First-principles data

Nb3B2 (P4/mbm, no. 127) was studied in optB88-vdW//rev-vdW-DF2 (remark: not checked against measurements), where its harmonic free energy of formation at 200 °C equals -0.609 eV/atom, its harmonic free energy of formation at 300 °C equals -0.604 eV/atom and its harmonic free energy of formation at 400 °C equals -0.599 eV/atom.
Within RPBE//rev-vdW-DF2, MoH (P63/mmc, no. 194) (remark: not checked against measurements) is found to have a harmonic free energy of formation at 200 °C (from solid Mo and H2 gas at 1 bar) of 0.208 eV/atom, a harmonic free energy of formation at 300 °C (from solid Mo and H2 gas at 1 bar) of 0.241 eV/atom and a harmonic free energy of formation at 400 °C (from solid Mo and H2 gas at 1 bar) of 0.273 eV/atom.
orthorhombic ruthenium sesquisilicide was studied in optB88-vdW//rev-vdW-DF2 (remark: not checked against measurements), where its harmonic free energy of formation at 200 °C equals -0.506 eV/atom, its harmonic free energy of formation at 300 °C equals -0.506 eV/atom and its harmonic free energy of formation at 400 °C equals -0.506 eV/atom.
Within RPBE//rev-vdW-DF2, hexagonal rhodium monoboride (remark: not checked against measurements) is found to have a harmonic free energy of formation at 200 °C of -0.423 eV/atom, a harmonic free energy of formation at 300 °C of -0.427 eV/atom and a harmonic free energy of formation at 400 °C of -0.430 eV/atom.